{"formula": "the reaction CH3CH2OH* → CH2CH2OH* + H* on Rh(111) precovered with 1.9 (Cp) per nm²", "case": "1.57 nm² cell", "xc": "rev-vdW-DF2", "remark": "this method missed its lab check on clean surfaces' barriers; any barrier to entering the layer is left out", "energy of the transition state relative to the gas-phase reactant [eV]": 0.09}
{"formula": "clean NiSi(010) (Pnma setting, b the shortest axis)", "case": "I atom (bonded to Si, and to Ni of the surface) of intact adsorbed SiI4, adsorbed at a surface density of 0.89 × 10¹⁴ per cm²", "xc": "r2SCAN on r2SCAN+rVV10 geometries", "remark": "the thin slab distorts; the surface is metastable, as it has a lower form; partly dissociated, with a bond stretched by over 18%; at best metastable, as a reacted form is lower", "Bader charge of I (ground state) [e]": -0.33, "Bader charge of I (with the core hole, counting its charge) [e]": 0.04, "adsorbate's gain of Bader electrons with the core hole (which overstates the charge transfer)": 0.73}
{"formula": "clean p(2×2)-reconstructed Si0.5Ge0.5(100) surface with asymmetric dimers", "case": "surface Si atom (bonded to 3 Ge, and to Cl of the adsorbate; 0.6 Å below the adsorbate-free surface's top heavy atom) beside intact adsorbed TaCl5, adsorbed at a surface density of 0.82 × 10¹⁴ per cm²", "xc": "r2SCAN on r2SCAN+rVV10 geometries", "remark": "one random arrangement of the alloy; partly dissociated, with a bond stretched by over 18%", "Bader charge of Si (ground state) [e]": 0.72, "Bader charge of Si (with the core hole, counting its charge) [e]": -0.04}
{"formula": "Ta5N6", "sg": "P6_3/mcm", "case": "interstitial Zr atom", "xc": "RPBE on r2SCAN geometries", "remark": "not checked against measurements; it pushes an atom of Ta off its site", "solution energy (against bulk Zr) [eV]": 0.26}
{"formula": "MFM capacitor at V = 0 (film: Pca21 Hf0.5Zr0.5O2 (001), both electrodes: RuO2 (100) with O termination)", "case": "8 cation planes thick, ordered alloy, rutile RuO2 strained to fit the film, abrupt single-domain model, polarization counted from cubic fluorite, with 1/2 O removed and 1/2 F added for each outermost cation at its top interface, polarized away from the top interface", "xc": "TASK on r2SCAN+rVV10 geometries", "remark": "not checked against measurements; sensitive to spin", "out-of-plane electric field in the film (negative if it opposes the polarization) [MV/cm]": -7.1}
{"formula": "non-crystalline In–Ga–Zn oxide with [In]:[Ga]:[Zn] = 1:4:1", "case": "Ga atom (bonded to 4 O at 1.81 to 1.90 Å) (the higher in coupling of 2 such), non-defective cell, melt-quench realization 5", "xc": "LAK on r2SCAN geometries", "remark": "such values missed their lab check; a learned potential made the glass", "quadrupole coupling C_Q of ⁷¹Ga [MHz]": 17.2}
{"formula": "(110) face of InAs with no preadsorbed species", "case": "etch step *InCl + HCl(g) → *InCl-Cl + H (on 1 As), where Cl is shared with In (HCl splitting its H-Cl bond; once the site has reacted with 1 HCl), 1.57 nm² surface cell", "xc": "r2SCAN+rVV10", "remark": "not checked against measurements; a barrierless path may exist; the molecule first splits at other atoms", "activation barrier (from an intermediate) [eV]": 0.71, "transition-state energy (relative to the separated reactants) [eV]": -0.39, "reverse barrier (from an intermediate) [eV]": 0.54}
{"formula": "cleavage of the Si–Br bond in the Si(SiH3)3–Br cluster model of halogen-etched silicon by HF2⁻ in aqueous solution", "case": "6 additional explicit water molecules, 1 M etchant, associative mechanism", "xc": "PBE0-D3(BJ)/SMD//B3LYP-D4", "remark": "this method missed its lab check; no saddle was found, so a constrained structure stands in for it", "Gibbs energy of the second transition state relative to the separated reactants (Si-Br breaks, 25 °C) [kJ/mol]": -5.5}
{"formula": "OCHC(C)CHO(a) → CCCHO(a) + HCO(a) on the iridium (100) surface", "xc": "rev-vdW-DF2", "C-C distance in the transition state (breaking bond) [Å]": 1.88, "magnitude of the transition state's imaginary frequency (rigid slab) [cm-1]": 261, "net Bader charge on the adsorbate in the transition state [e]": -1.05, "zero-point correction to the forward barrier [eV]": -0.12}
{"formula": "amorphous ZrO2 on amorphous Al2O3", "case": "Zr atom (bonded to 6 O at 2.07 to 2.61 Å; 2.2 Å from the defect's centre; 1.6 Å into the amorphous ZrO2 from the interface) at an O vacancy (charge +1; spin moment 1 μB; 1.8 Å into the amorphous ZrO2 from the interface) in a stack", "xc": "r2SCAN ΔSCF on HSE06 geometries", "remark": "atoms' shifts narrowly missed their lab check; one small model of the interface; the mean of any spin-split line", "core-level Zr 3d binding-energy shift (relative to the same atom without the defect) [eV]": -0.97}
{"formula": "rutile germanium(IV) oxide", "case": "vanadium-for-Ge substitution, N↑ − N↓ equivalent to 1 μB at q = 0 and 2 μB at q = -1", "xc": "DFT-HSE06", "remark": "such values missed their lab check", "emission width at 0 K (hole capture at charge -1) [eV]": 0.64}
{"formula": "gas-phase ligand-exchange reaction NiCl2 + Al(C2H5)3 → Ni(C2H5)Cl + Al(C2H5)2Cl", "xc": "ωB97X-D3(BJ)", "Ni-Cl distance (reacting bond in the first reactant) [Å]": 2.07, "Ni-Cl Mayer bond order (reacting bond in the first reactant)": 1.15, "Hirshfeld charge on the Ni in the first reactant [e]": 0.41, "Al-C distance (reacting bond in the second reactant) [Å]": 1.96, "Al-C Mayer bond order (reacting bond in the second reactant)": 1.03, "Hirshfeld charge on the Al in the second reactant [e]": 0.57}
{"formula": "(100) silicon with a 2×1 dimer reconstruction and every dimer atom singly H-terminated", "case": "etch step (*Si)2(*SiH)Si• + IF5(g) → (*Si)2(*SiH)SiF + IF4(g) (the dangling bond taking F from IF5), 1.18 nm² surface cell", "xc": "HSE06-D3(BJ)//r2SCAN+rVV10", "remark": "not checked against measurements; other bonds change too", "reaction energy (from the separated reactants to the separated products) [eV]": -1.74, "reaction energy (from the separated reactants to the adsorbed products, before desorption) [eV]": -3.28, "desorption energy of the gaseous product [eV]": 1.54}
{"formula": "Pmc21 MgZnO2 doped with 1.3×10^21 cm^-3 F on O sites (3.12% substitution)", "case": "ordered alloy, periodic array of neutral dopants, site beside 2 Mg and 2 Zn, at the undoped r2SCAN lattice, site symmetry m", "xc": "DFT-r2SCAN", "remark": "not checked against measurements; another form is close in energy, and other methods may prefer it", "mean nearest-neighbor distance of F [Å]": 2.151, "shortest nearest-neighbor distance of F [Å]": 2.004, "longest nearest-neighbor distance of F [Å]": 2.293, "displacement of F from the lattice site [Å]": 0.12, "mean nearest-neighbor distance of the replaced atom in the undoped host [Å]": 1.977, "mean linear lattice strain if the cell were freed [%]": 0.346}
{"formula": "TiSi (titanium monosilicide)", "sg": "Pnma", "case": "La diffusing by the vacancy mechanism, Si-site substitution plus Si vacancy, b < c < a cell convention, element-rich limits at the elemental phases or spontaneous vacancy onset, ignoring other compounds", "xc": "DFT-r2SCAN", "remark": "this method missed its lab check; diffusion in real samples may be far faster", "activation energy of diffusion with equilibrium vacancies (Ti-rich) [eV]": 1.97, "activation energy of diffusion with equilibrium vacancies (Si-rich) [eV]": 3.58}
{"formula": "bare Cu(111)", "case": "C atom (bonded to 3 H and N; one of 6 alike) of intact adsorbed SiMe(NMe2)3, coverage 1.14 per nm²", "xc": "PBEsol ΔSCF on r2SCAN+rVV10 geometries", "remark": "its lab check passed, but had no case like this; the hole is probably overscreened in this small cell", "core-level C 1s binding energy (from the Fermi level, calibrated to one measured line) [eV]": 285.74}
{"formula": "Ge (germanium)", "sg": "Fd-3m", "case": "Pt on Ge's site at the 30° Shockley partial, Burgers vector 1/6⟨112⟩, line along ⟨110⟩, glide plane (111), core structure: glide set, with its core atoms paired along the line, one defect per 16.1 Å of line", "xc": "DFT-r2SCAN", "remark": "not checked against measurements", "transition level above the bulk valence band (0/-1, at the core) [eV]": 0.17, "transition level above the bulk valence band (+1/0, in the bulk) [eV]": 0.05, "transition level above the bulk valence band (0/-1, in the bulk) [eV]": 0.33}
{"formula": "an extra Pt atom in hydrogenated amorphous silicon nitride (SiN:H) with 20% H", "case": "charge 0, mean over cells", "xc": "DD-PBE0 on r2SCAN geometries", "remark": "not checked against measurements; the glass is a bond-switching model", "barrier to migrate 10 Å from its lowest site [eV]": 3.34}
{"formula": "Ti vacancy on Si/Ti-terminated C54 TiSi2(100)", "case": "ideally cut surface, a the shortest and c the longest lattice parameter", "xc": "RPBE + transition-state theory with r2SCAN vibrations", "remark": "the same calculation in r2SCAN missed its lab check on pure metals' adatoms; a lower path may exist; may depend on the cell's size; may not be converged with the cell's size; this ideal face wouldn't be stable in equilibrium", "log10 of the defect's own diffusion coefficient in cm²/s at 300 °C (along [0-11])": -10.3}
{"formula": "β-Si3N4(0001) with 6.0 NH2 and 6.0 NH per nm²", "case": "reaction N-Zr(C5H5)(NMe2)2* + NH3 + NH3 → N-Zr(C5H5)(NH2)(NMe2)* + HNMe2 + NH3 (co-reactant's ligand exchange; following N-H* + ZrCp(NMe2)3 → N-Zr(C5H5)(NMe2)2* + HNMe2; the grafted Zr is bonded to one NH of the surface), 1.50 nm² cell", "xc": "HSE06-D3(BJ)//r2SCAN+rVV10 with a ωB97M-V cluster correction", "remark": "not checked against measurements", "co-adsorption energy of both molecules before reaction (negative if bound) [eV]": -0.67, "reaction energy (from the separated reactants to the separated products) [eV]": 0.18, "reaction energy (from the separated reactants to the adsorbed products, before desorption) [eV]": -0.40, "desorption energy of both gaseous products [eV]": 0.58}
{"formula": "4H-SiC", "sg": "P63mc", "case": "B on Si's site next to Mg on Si's site, on the quasi-cubic site of Si and the quasi-cubic site of Si, net spin 2 μB at charge +1 and 3 μB at charge 0", "xc": "DFT-HSE06", "remark": "the spin is unsure; a lower electronic state was found; such energies were too low in their lab check", "vertical emission energy if radiative (electron capture at charge +1) [eV]": 0.69, "vertical photoionization energy (hole release from charge +1) [eV]": 2.45}
{"formula": "clean GaN (10-10) facet", "case": "reaction Ga(CH3)3(g) → Ga(CH3)2* + CH3* (dissociative adsorption; Ga(CH3)2 goes to the N atom and CH3 to the B atom) at two bonded surface atoms (bare B and bare N), 1.32 nm² surface cell", "xc": "transition-state theory on RPBE//r2SCAN+rVV10", "remark": "r2SCAN+rVV10 missed its lab check on barriers", "log10 of the rate of crossing the barrier in s⁻¹ (from the gas at 1 Torr, per free site, 700 °C)": -6.3, "log10 of the rate of crossing the barrier in s⁻¹ (from the gas at 1 Torr, per free site, 900 °C)": -5.4, "log10 of the rate of crossing the barrier in s⁻¹ (from the gas at 1 Torr, per free site, 1100 °C)": -4.7}
{"formula": "[Co(C3H4N2)(H2O)5]³⁺ dissolved in water", "case": "octahedral, singlet, ligand bound by 1 ring N, protonated at ring N; ligand, in any protonation state: imidazole", "xc": "ωB97M-V/SMD//B3LYP-D4 with 12 explicit outer waters", "remark": "a species may have a lower form", "total intrinsic atomic orbital charge on the outer waters [e]": 0.90}
{"formula": "a Si dangling bond (backed by three O) with added H near the interface of SiO2 on Si0.75Ge0.25(001) strained to Si", "case": "3.6 Å into the amorphous SiO2 from interface 2", "xc": "DFT-HSE06", "remark": "one site in one model; a lower structure may be missing; this method missed its lab check", "passivation reaction energy (negative if exothermic) exchanging atoms with H2 molecules (Fermi level at mid-gap of Si0.75Ge0.25) [eV]": -1.97}
{"formula": "α-aluminum(III) oxide", "sg": "R-3c", "case": "complex formed by a F-for-O substitution and a Cl-for-O substitution, charge -1, spin 1/2, about C1 symmetry, nucleus: O with 4 Al at 1.83 to 2.14 Å, 3.34 Å from the atom with the most spin", "xc": "PBEsol on HSE06 geometries", "remark": "this charge is never the stable one", "isotropic ¹⁷O hyperfine coupling a [MHz]": -38.3, "axial ¹⁷O hyperfine coupling b (A∥ = a + 2b) [MHz]": -3.74, "quadrupole coupling eQVzz/h of ¹⁷O [MHz]": 2.79, "net spin on the atom (in its Voronoi cell) [electrons]": 0.033}
{"formula": "hydroxylated m-HfO2(001) (7.6 bridging OH nm⁻²)", "case": "reaction O-H* + O-Sn(NMe2)3* → (O)2Sn(NMe2)2* + HNMe2 (later ligand exchange; following O-H* + Sn(NMe2)4 → O-Sn(NMe2)3* + HNMe2; the grafted Sn is bonded to two O and one OH of the surface), 1.06 nm² supercell", "xc": "rev-vdW-DF2//r2SCAN+rVV10", "remark": "r2SCAN+rVV10 missed its lab check on barriers", "activation barrier [eV]": 0.37, "reverse barrier (from the adsorbed products) [eV]": 1.06, "overall barrier (largest rise from any state to a later one, desorption included) [eV]": 1.08}
{"formula": "Ge(001)–Al2O3 interface", "case": "Ge atom (bonded to 1 O at 1.86 Å, 1 F at 2.02 Å and 3 Ge at 2.49 to 2.69 Å; bonded to the added F; 0.2 Å into the Ge from the interface) at a Ge dangling bond (backed by three Ge) with added F (charge 0; 0.1 Å into the amorphous Al2O3 from the interface) in a stack", "xc": "PBEsol ΔSCF on HSE06 geometries", "remark": "atoms' shifts narrowly missed their lab check; one small model of the interface; includes a wider rearrangement of the stack; a final state kept from drawing electrons into an empty level", "core-level Ge 2p binding-energy shift (relative to the mean line inside the Ge without the defect) [eV]": 0.60, "initial-state part of the Ge 2p shift (relative to the mean line inside the Ge without the defect) [eV]": 0.32, "final-state (screening) part of the Ge 2p shift (relative to the mean line inside the Ge without the defect) [eV]": 0.28}
{"formula": "amorphous In-Ga oxide (In:Ga = 1:1)", "case": "In atom (bonded to 5 O; 3.54 Å from the defect) at interstitial H (charge +1; as a hydroxyl; nearest metals Ga at 2.4 Å, Ga at 2.5 Å, Ga at 2.5 Å, Ga at 2.6 Å and In at 3.2 Å)", "xc": "DFT-r2SCAN", "remark": "not checked against measurements; a learned potential made the glass; without the cell's charged background, about 0.2 eV higher per unit of positive charge; with the core hole its sign may differ", "initial-state In 1s binding-energy shift (relative to its element's mean in the defect-free film) [eV]": 0.08, "initial-state In 1s binding-energy shift (relative to the same atom without the defect) [eV]": 0.04}
{"formula": "amorphous Ga-Zn oxide (Ga:Zn = 1:5)", "case": "12 O atoms (those within 4 Å of the defect) at an O vacancy (charge 0; the missing O was bonded to 1 Ga and 3 Zn; nearest metals Zn at 1.5 Å, Zn at 1.6 Å, Zn at 1.6 Å, Ga at 2.6 Å and Zn at 3.2 Å)", "xc": "DFT-r2SCAN", "remark": "not checked against measurements; a learned potential made the glass", "mean initial-state O 1s binding-energy shift (relative to the same atoms without the defect) [eV]": -0.13}
{"formula": "the aqueous cleavage of the Hf-O bond of Hf(OH)3-OY(OH)2(H2O) (a cluster model of doped or mixed HfO2) by H2O2 (keeping its O-O bond)", "case": "3 further explicit waters, etchant at 1 mol/L, a path on which the metal first binds the new group", "xc": "ωB97M-V/SMD//B3LYP-D4", "remark": "this method missed its lab check; the metal has fewer neighbors than in many solids, so may react far more easily than its film; the metal may hold too few waters; ωB97M-V's barriers on metals are below measured ones; forms with a further bridge, which can be much lower, were left out", "Gibbs energy barrier at 25 °C (largest rise from the reactants or any minimum reached first) [kJ/mol]": 61.4, "log10 of the Eyring rate per bond in s⁻¹ (25 °C, 1 mol/L of etchant)": 2.0}
{"formula": "hexagonal lanthanum sesquioxide", "case": "complex formed by an Y-for-La substitution and an Al-for-La substitution, spin-1/2 center with charge -1, near-Cs symmetry", "xc": "PBEsol on HSE06 geometries", "net spin on all the Al atoms [electrons]": 0.00, "net spin on all the La atoms [electrons]": 0.47, "net spin on all the O atoms [electrons]": 0.42, "net spin on all the Y atoms [electrons]": 0.10}
{"formula": "Hf(HF)NF3 on the mixed hafnium/nitrogen-terminated HfN (100) surface", "xc": "rev-vdW-DF2", "net Bader charge on the adsorbate [e]": -1.46, "work function change on adsorption (one adsorbate per 1.03 nm²) [eV]": 0.75, "highest harmonic wavenumber of the adsorbate [cm-1]": 2589}